{"formula": "Zr2MoCN2", "sg": "I4/mmm", "xc": "r2SCAN", "formation energy [eV atom⁻¹]": -1.22}
{"formula": "C12As4N12IF31", "sg": "P1", "xc": "HSE06+D3", "formation energy [eV atom⁻¹]": -1.24}
{"formula": "La4Be61Si6", "sg": "P3", "xc": "r2SCAN", "formation energy [eV atom⁻¹]": -0.07}
{"formula": "GeTa2O6", "sg": "P1", "xc": "r2SCANh", "formation energy [eV atom⁻¹]": -2.60}
{"formula": "LaYSc2O6", "sg": "Pmc21", "xc": "PBE0", "formation energy [eV atom⁻¹]": -3.70}
{"formula": "DyRuB2", "sg": "Pnma", "xc": "PBEsol", "formation energy [eV atom⁻¹]": -0.65}
{"formula": "Ca6C9H9I2Br10", "sg": "P-3", "xc": "r2SCAN", "formation energy [eV atom⁻¹]": -1.17}
{"formula": "NaSnSbO3", "sg": "P213", "xc": "r2SCAN", "formation energy [eV atom⁻¹]": -1.43}
{"formula": "Cu23ZnAs7PoS32", "sg": "Cm", "xc": "HSE06", "formation energy [eV atom⁻¹]": -0.29}
{"formula": "Ti2VCrBC3", "sg": "Cmcm", "xc": "r2SCAN", "formation energy [eV atom⁻¹]": -0.73}
{"formula": "BaSr3Ga2Nb2O12", "sg": "P4/nmm", "xc": "r2SCAN", "formation energy [eV atom⁻¹]": -2.96}
{"formula": "TlSbO3", "sg": "P213", "xc": "r2SCAN", "formation energy [eV atom⁻¹]": -1.33}
{"formula": "KWO3", "sg": "Pm-3m", "xc": "r2SCAN+U", "formation energy [eV atom⁻¹]": -2.22}
{"formula": "LiAu3", "sg": "I4/mmm", "xc": "r2SCAN", "formation energy [eV atom⁻¹]": -0.36}
{"formula": "Tl2NbV5O16", "sg": "P21/m", "xc": "r2SCAN", "formation energy [eV atom⁻¹]": -2.38}
{"formula": "FrRbS", "sg": "P63/mmc", "xc": "rev-vdW-DF2", "formation energy [eV atom⁻¹]": -1.03}
{"formula": "Sc7IrBr12", "sg": "R-3", "xc": "r2SCAN+rVV10", "formation energy [eV atom⁻¹]": -1.74}
{"formula": "Sr2Au3", "sg": "R-3m", "xc": "r2SCAN+rVV10", "formation energy [eV atom⁻¹]": -0.68}
{"formula": "Cs2PtTe2", "sg": "C2/m", "xc": "r2SCAN+rVV10", "formation energy [eV atom⁻¹]": -0.99}
{"formula": "hcp Zn", "sg": "P63/mmc", "xc": "r2SCAN+rVV10", "formation energy [eV atom⁻¹]": 0.00}
{"formula": "Sr6Ni2MnMo3O18", "sg": "P-1", "xc": "r2SCAN", "formation energy [eV atom⁻¹]": -2.58}
{"formula": "TiNb3O6", "sg": "R-3", "xc": "r2SCAN", "formation energy [eV atom⁻¹]": -2.79}
{"formula": "Hf3C2As2", "sg": "R-3m", "xc": "PBEsol", "formation energy [eV atom⁻¹]": -0.79}
{"formula": "SnGeAsTe", "sg": "P4/mmm", "xc": "r2SCAN+rVV10", "formation energy [eV atom⁻¹]": 0.02}